{"compound": "stack of MoS2, MoS2 and WS2 (bottom to top) in AbA BcB AbA stacking", "system": "stacking written from the bottom layer up, anion sites capitalized, lattice mismatch fully accommodated by strain", "method": "DFT (LDA)", "remark": "not checked against measurements", "calculated bandgap energy [eV]": 1.0}
{"compound": "SiH₃CH₂CHCH₂ on the Ni/Si-terminated NiSi(010) surface (b < a < c setting)", "method": "detailed balance with unit sticking on RPBE//rev-vdW-DF2", "remark": "the same calculation in rev-vdW-DF2 missed its lab check on binding energies", "log10 k_des(200 °C) in s⁻¹": 5.3, "log10 k_des(300 °C) in s⁻¹": 7.9, "log10 k_des(400 °C) in s⁻¹": 9.7}
{"compound": "reaction Rh(EtCp)(cod)* → Rh(cod)* + (EtCp)* on Rh(111)", "system": "cod: 1,5-cyclooctadiene", "method": "optB88-vdW//rev-vdW-DF2", "remark": "this method puts whole depositions too far uphill", "surface reaction energy ΔE, each adsorbate in its own cell [eV]": -2.09}
{"compound": "InGaZnO₄ (amorphous)", "system": "O atom (bonded to 2 Ga and 1 Zn; 2.32 Å from the defect) at an O vacancy holding one H (charge -1; as H on metal; the missing O was bonded to 3 In and 1 Ga; nearest metals In at 1.6 Å, In at 1.8 Å, In at 2.2 Å, Zn at 3.5 Å and Ga at 3.6 Å)", "method": "LAK on r2SCAN geometries", "remark": "such values missed their lab check; a learned potential made the glass; metals trap two of the electrons, and in HSE06 such forms are almost never as stable as charge +1", "¹⁷O quadrupole coupling constant (C_Q) [MHz]": 5.29}
{"compound": "wurtzite AlN", "space_group": "P63mc", "system": "Cd on Al's site", "method": "DD-RSH-CAM", "shortest Cd–N bond length, q = +1 [Å]": 2.09, "off-center displacement of Cd (charge state +1) [Å]": 0.10, "shortest Cd–N bond length, q = 0 [Å]": 2.12, "off-center displacement of Cd (charge state 0) [Å]": 0.08, "shortest Cd–N bond length, q = -1 [Å]": 2.15, "off-center displacement of Cd (charge state -1) [Å]": 0.02}
{"compound": "alpha-quartz silica", "space_group": "P3₂21", "system": "Cr dopant on a Si site (Cr_Si), net magnetization 3 μB (q = -1), 4 μB (q = -2), metastable geometry for q = -2", "method": "DFT (r2SCAN)", "remark": "one charge would lose its carrier to a band; from an extrapolated curve; such values missed their lab check", "reorganisation energy λ for q = -2, starting at the q = -1 equilibrium geometry [eV]": 1.36, "mean number of phonons emitted (Huang–Rhys factor) on relaxing in charge state -2 from the charge -1 geometry": 40}
{"compound": "β-gallium oxide", "space_group": "C2/m", "system": "Ga vacancy (V_Ga), charge +2, spin 3/2, on the Ga site with 4 O at a mean 1.84 Å, about C1 symmetry, nucleus: Ga with 6 O at 1.90 to 2.11 Å, 1.98 Å from the atom with the most spin", "method": "PBEsol on HSE06 geometries", "remark": "a lower, rearranged state exists; the state is in doubt; the ground state is unsure; the isotropic part lacks core polarization", "isotropic hyperfine parameter a(⁶⁹Ga) [MHz]": -31.0, "Ga-69 dipolar hyperfine constant A_dip (A∥ = A_iso + 2A_dip) [MHz]": -0.32}
{"compound": "CH3NH2 adsorbed on Mo(111)", "method": "optB88-vdW//rev-vdW-DF2", "remark": "the same calculation in rev-vdW-DF2 missed its lab check", "binding energy to the surface (negative if bound) [eV]": -1.28, "formation energy w.r.t. CH₄(g) + NH₃(g) + H₂(g) [eV]": -0.25}
{"compound": "SiCl2 adsorbed on W(110)", "method": "rev-vdW-DF2", "remark": "this method missed its lab check; some starts fell apart, so it may be short-lived", "binding energy to the surface (negative if bound) [eV]": -3.08, "formation energy w.r.t. HCl(g) + SiH₄(g) + H₂(g) [eV]": -3.28}
{"compound": "gaseous ZnMe(hfac)", "system": "name: (hexafluoroacetylacetonato)(methyl)zinc", "method": "B2GP-PLYP-D3(BJ)//ωB97X-D3(BJ)", "remark": "not checked against measurements", "vertical ionization potential [eV]": 10.17, "adiabatic ionization energy [eV]": 9.63, "vertical electron affinity (VEA) [eV]": 1.15, "adiabatic electron affinity (AEA) [eV]": 1.69, "vertical detachment energy (VDE) of the anion [eV]": 2.08}
{"compound": "amorphous Si3N4 with 4.3 NH2 and 4.3 NH per nm²", "system": "reaction N-H* + MoO2Cl2 → N-MoO2Cl* + HCl at a full inhibitor layer of benzoic acid (bound by PhCOOH + NH2* → C7H5O2* + NH3; 4.3 per nm²), less one molecule per cell,, 1.16 nm² cell, gas at 10 Pa", "method": "transition-state theory on rev-vdW-DF2//r2SCAN+rVV10", "remark": "not checked against measurements; an unconfirmed saddle; its edge-sharing tetrahedra may be unusually reactive; one patch of a glass that a learned potential made; the slab has a lower form; with estimated vibrations", "log₁₀ of the net reaction rate per surface site (s⁻¹) at 250 °C, side reactions ignored": -6.7, "log₁₀ of the net reaction rate per surface site (s⁻¹) at 400 °C, side reactions ignored": -5.4, "log₁₀ of the net reaction rate per surface site (s⁻¹) at 550 °C, side reactions ignored": -4.5}
{"compound": "gas-phase dissociative ionization e⁻ + MoMeCl4 → MoMeCl3 + Cl⁺ + 2 e⁻", "method": "CCSD(T)//ωB97X-D3(BJ)", "remark": "not checked against measurements; some of this molecule's thresholds have a large triples correction", "thermodynamic energy threshold E_thr at 0 K [eV]": 15.04}
{"compound": "Hf₀.₅Zr₀.₅O₂, tetragonal, S.G. P42/nmc, 6.25% of cation sites occupied by Si", "system": "zero pressure, one Hf₁₅Zr₁₅Si₂O₆₄ SQS", "method": "r2SCAN+rVV10", "remark": "not checked against measurements; the tetragonal cell is distorted, and is tetragonal only on average; the cell is held, and may deform if free", "average high-frequency dielectric constant ε∞": 4.81}
{"compound": "clean ruthenium (0001) surface", "system": "reaction Hf(NMe2)4 → Hf(NMe2)3* + NMe2* (Hf(NMe2)4 = tetrakis(dimethylamido)hafnium) at a full inhibitor layer of C6H6 (bound by C6H6 → C6H6*; 2.5 per nm²), less one molecule per cell,, surface cell area 1.57 nm², p = 10 Pa", "method": "transition-state theory on r2SCAN+rVV10", "remark": "not checked against measurements; the inhibitors move aside, over an unknown barrier; the product can fall back, so it assumes a further step that takes 1 s; with estimated vibrations", "log₁₀ of the net reaction rate per surface site (s⁻¹) at 150 °C, side reactions ignored": -5.2, "log₁₀ of the net reaction rate per surface site (s⁻¹) at 250 °C, side reactions ignored": -8.0, "log₁₀ of the net reaction rate per surface site (s⁻¹) at 350 °C, side reactions ignored": -9.9}
{"compound": "the gas-phase dissociative ionization e⁻ + GaMe2(OSiH3) → GaMe(OSiH3) + CH3⁺ + 2 e⁻", "method": "r2SCAN-D4//ωB97X-D3(BJ)", "remark": "not checked against measurements", "thermodynamic energy threshold E_thr at 0 K [eV]": 13.08}
{"compound": "reaction Ti(N(CH3)2)2(NH2)Cl2* → Ti(N(CH3)2)2(NH)Cl2* + H* on N/Ti-terminated TiN(100)", "method": "RPBE//rev-vdW-DF2", "remark": "this method puts whole depositions too far uphill", "surface reaction energy ΔE, each adsorbate in its own cell [eV]": 0.53}
{"compound": "MeNH2 adsorbed on bare Ge(100), with buckled dimers (p(2×2))", "system": "coverage 0.78 per nm², intact", "method": "RPA@PBEsol//r2SCAN+rVV10", "remark": "this method missed its lab check", "ΔE_ads (negative means binding) [eV]": -1.33}
{"compound": "monoclinic hafnium oxide", "space_group": "P2₁/c", "system": "pair made of a Sn dopant on a Hf site and a F interstitial (Sn_Hf–Fᵢ), net charge -1 e", "method": "DFT (r2SCAN)", "Bader charge of one O atom 0.2 Å from the defect center [e]": -1.31, "Bader charge of one Hf atom 1.9 Å from the defect center [e]": 2.67, "mean Bader charge on 2 O atoms at 2.5 Å from the defect centre [e]": -1.34, "Bader charge of one O atom 2.6 Å from the defect center [e]": -1.30, "partial charge q from Bader analysis of one O atom 2.9 Å away from the defect center, the lower in signed value of 2 types there [e]": -1.35, "O QTAIM charge (single atom, 2.9 Å from the defect centre, higher-valued of 2 site types there) [e]": -1.29}
{"compound": "HfO2/nitrided SiO2 on Si(001)", "system": "O atom (bonded to 1 Si at 1.61 Å and 2 Hf at 2.17 to 2.21 Å; 0.5 Å into the amorphous HfO2 from the SiO2/HfO2 interface nearest the channel's lower face) in a stack", "method": "hybrid DFT (HSE06)", "remark": "one small model of the interface", "ground-state O partial charge from intrinsic atomic orbitals [e]": -0.85}
{"compound": "gas-phase dissociative ionization e⁻ + GeMe2(vinyl) → GeMe(vinyl) + CH3⁺ + 2 e⁻", "method": "B2GP-PLYP-D3(BJ)//ωB97X-D3(BJ)", "remark": "not checked against measurements", "thermodynamic energy threshold E_thr at 0 K [eV]": 11.74}
{"compound": "Si₃₆F₈O₆₈ model of FSG (SiOF) containing 7 atom % F", "system": "reaction Si-F + NH3 → Si-NH2 + HF of one molecule with one Si-F bond, at one 1.58 Å bond picked for a low product, with the attacked Si bonded to 1 F and 3 O, and the leaving F to 1 Si, with the molecule beside it, before it reacts", "method": "r2SCAN+rVV10", "remark": "the glass is a bond-switching model", "d(Si–F) between the attacked and leaving atoms [Å]": 1.68, "Si(attacked)–N(molecule) distance [Å]": 1.90, "distance of the transferred hydrogen atom from the molecule's nitrogen atom [Å]": 1.02, "interatomic distance between the departing F and the migrating H [Å]": 2.24}
{"compound": "aqueous cleavage of the Hf-O bond of Hf(OH)3-OY(OH)2(H2O) (a cluster model of doped or mixed HfO2) by HF with H3O⁺", "system": "route starting with metal binding of the new group, in 1 M pre-associated etchant with 3 extra explicit solvent waters", "method": "PBE0-D3(BJ)/SMD//B3LYP-D4", "remark": "this method missed its lab check; the metal has fewer neighbors than in many solids, so may react far more easily than its film; the metal may hold too few waters; ωB97M-V's barriers on metals are below measured ones; forms with a further bridge, which can be much lower, were left out", "Gibbs energy of activation at 25 °C taken as the largest increase from the reactants or any preceding minimum [kJ mol⁻¹]": 37.0, "lg(k/s⁻¹) per bond from Eyring theory at 25 °C and c(preassociated etchant) = 1 mol/L": 6.3}
{"compound": "the reaction Ti(CH3)* → Ti(CH2)* + H* on Al-terminated Al3Ti(110)", "method": "rev-vdW-DF2", "remark": "this method puts whole depositions too far uphill; the program warned about an electronic state", "surface reaction energy ΔE, each adsorbate in its own cell [eV]": 0.15}
{"compound": "gas-phase EI fragmentation pathway IrH₃ + e⁻ → IrH₂ + H⁺ + 2e⁻", "method": "PBE0-D3(BJ)//ωB97X-D3(BJ)", "remark": "not checked against measurements", "thermodynamic energy threshold E_thr at 0 K [eV]": 16.71}